Compound; Case; Theory; Remark; Result
organosilicate glass (SiCOH) with one methyl group to three Si (modelled as Si30C10O55H30); reaction Si-CH3 + HBr → Si-Br + CH4 of one molecule with one Si-CH3 bond, at one 1.84 Å bond picked for a low transition state, with the attacked Si bonded to 3 O and 1 C, and the leaving C to 3 H and 1 Si at angles of 111°, 111° and 111° to the bond, with the molecule beside it, before it reacts; r2SCAN+rVV10; the glass is a bond-switching model; "Bader charge on the attacked Si atom 3.16 e; leaving C Bader charge -0.79 e; Bader charge of the molecule-derived Br -0.26 e; net Bader charge on the transferring H 0.25 e"
amorphous SiOCN with 11 at.% H (Si₄₀O₄₀N₁₈C₁₀H₁₄ model); reaction Si-O + CH3OH → Si-OCH3 + H-O of one molecule with one Si-O bond, single representative site, Si-O length 1.6 Å, attacked Si coordination 3 O + 1 C, leaving O coordination 2 Si, Si-O-Si angle 120 deg, intact molecule beside the bond; r2SCAN+rVV10; the glass is a bond-switching model; "Bader charge on the attacked Si atom 3.14 e; leaving O Bader charge -1.64 e; Bader charge of the molecule-derived O -1.18 e; net Bader charge on the transferring H 0.62 e"
MgSiO₃ in the amorphous state; reaction Si-O + HCl → Si-Cl + H-O of one molecule with one Si-O bond, product end of the path, representative 1.73 Å Si–O bond, Si with 4 O, departing O with 2 Si and 1 Mg at 120° and 132° to the bond; r2SCAN+rVV10; "a learned potential made the glass; other bonds change too; the molecule falls apart with no barrier"; "Bader charge on the attacked Si atom 3.15 e; leaving O Bader charge -1.52 e; Bader charge of the molecule-derived Cl -0.82 e; net Bader charge on the transferring H 0.68 e"
hydrogenated amorphous silicon carbide (SiC:H) with 42% H (modelled as Si40C44H60); reaction Si-H + H2S → Si-SH + H2 of one molecule with one Si-H bond, at one 1.5 Å bond picked for a low transition state, with the attacked Si bonded to 1 H and 3 C, and the leaving H to 1 Si, before the molecule comes; r2SCAN+rVV10; the glass is a bond-switching model; "Bader charge on the attacked Si atom 2.70 e; leaving H Bader charge -0.67 e"
amorphous silicon oxycarbide with 9% C and no H (modelled as Si42C10O64); reaction Si-C + H2S → Si-SH + H-C of one molecule with one Si-C bond, at one 1.97 Å bond picked for a low product, with the attacked Si bonded to 3 O and 1 C, and the leaving C to 4 Si at angles of 100°, 110° and 111° to the bond, in the product; r2SCAN+rVV10; the glass is a bond-switching model; "Bader charge on the attacked Si atom 3.13 e; leaving C Bader charge -2.16 e; Bader charge of the molecule-derived S -0.66 e; net Bader charge on the transferring H 0.06 e"
amorphous SiO2 with one OH group to six Si (modelled as Si36O75H6); reaction Si-OH + CH3OH → Si-OCH3 + H2O of one molecule with one Si-OH bond, at one 1.61 Å bond picked for a low transition state, with the attacked Si bonded to 4 O, and the leaving O to 1 H and 1 Si at an angle of 121° to the bond, with the molecule beside it, before it reacts; r2SCAN+rVV10; the glass is a bond-switching model; "Bader charge on the attacked Si atom 3.25 e; leaving O Bader charge -1.46 e; Bader charge of the molecule-derived O -1.18 e; net Bader charge on the transferring H 0.62 e"